First-principles data

At the GW (G0W0 from PBE) level, Sc2GaAlO6 [R3] shows a calculated band gap Eg of 6.3 eV.
According to DFT (PBE), SrNi2As2 [I4/mmm] has a N(E) within ~0.2 eV of EF of 0.647 states/eV per atom.
According to r²SCAN+D3(BJ), a substitutional antimony impurity at the tellurium site (next to 3 Ta) in TaWSe2Te2 [P3m1] (1 in every 8 substituted) has a lattice parameter a of 3.453 angstrom, a c of 13.71 angstrom, an average of the 3 shortest interatomic distances from the doping site of 2.896 angstrom and a volume change per atom of -1.020 %.
According to DFT (r2SCAN), the (1 0 0) surface of SiC (silicon carbide) [Pmma] (slab thickness = 9.0 Å) has a VBM depth below vacuum of 4.4 eV. Measurements on SiC (cubic, F-43m) find an ionisation energy of 7 eV (photoemission threshold).
According to r²SCAN+rVV10, Si2CO2 [I-4m2] (remark: doubtful: it includes the strain energy of another functional's geometry) has an E_f of -1.8 eV per atom.
According to DFT (LDA), AlGaSb2 [P-4m2] has a frequency of the highest optical mode at Γ in the computed cell of 334.4 cm⁻¹ and a mixing energy relative to GaSb and AlSb in the F-43m structure of 3.572 meV atom⁻¹.
According to HSE06@PBE, the (0001) surface of β-germanium nitride (slab thickness = 7.7 Å) has a VBM depth below vacuum of 6.8 eV.
At the DFT (PBE) level, manganese titanate-I shows a largest atomic spin magnetic moment of 4.306 μ_B. In experiments on it, the ordered moment is 4.6 μB (for Mn, neutron diffraction).
According to PET-OMat-S (machine-learned potential), the (1 0 0) surface of AuSn2Sb2 [Aea2] (slab thickness = 13.1 Å) has a surface energy of 0.1 J/m².
According to PBE+D3(BJ), the (11-20) surface of Ba2HF3 [R3m] (4.4 Å film) has a VBM depth below vacuum of 4.0 eV.
At the PET-MAD-S 1.6 (machine-learned potential) level, Ba2SrTiMoO8 [R3m] shows a V/N of 16 A^3/atom.
According to DFT (r2SCAN), the (1 1 1) surface of YSn3 [Pm-3m] (slab thickness = 5.3 Å) (remark: doubtful: it includes the strain energy of another functional's geometry) has a surface energy of 0.5 J/m².